1. anatase (titania), manganese substituting for titanium (Mn_Ti), charge -1, spin 2, about D2d symmetry, nucleus: O with 1 Mn at 1.90 Å and 2 Ti at 1.95 Å, 1.9 Å from the atom with the most spin, mean of 2 alike: HSE06 hybrid DFT principal ¹⁷O hyperfine value (smallest in size) -0.79 MHz, principal ¹⁷O hyperfine value (middle in size) -3.65 MHz, principal ¹⁷O hyperfine value (largest in size) 4.31 MHz, core-polarization part of the isotropic ¹⁷O hyperfine coupling -0.59 MHz
2. cubic perovskite STO, interstitial manganese atom (Mn_i): r2SCAN meta-GGA distance from the Mn atom to its nearest neighbour, O (charge +4) 1.80 Å